Computed values

ScMoB$_2$ (Amm2, orthorhombic), neutral vacancy on the Mo sublattice (V$_{\mathrm{Mo}}$), supercell size: 28 atoms, reference: pure elements | MACE-MPA-0 (machine-learned potential) | formation energy: 2.75 eV
Fe$_4$Pt$_4$Ni$_5$ (I4/m, tetragonal) | PET-OMat-S (machine-learned potential) | elastic constant C44: 105.6 GPa | Poisson's ratio (Hill average): 0.336 | longitudinal speed of sound in a polycrystal: 4.702 km/s | transverse speed of sound in a polycrystal: 2.339 km/s | elastic Debye temperature: 333.7 K
Ta$_3$WCu$_4$Al$_4$ (Cm, monoclinic) | r²SCAN | formation energy: -0.27 eV per atom
(11$\bar{2}$0)-oriented Mg$_4$Ag$_3$Sn surface (R$\bar{3}$m, rhombohedral), thickness t = 9.5 Å | HSEsol | work function: 4.08 eV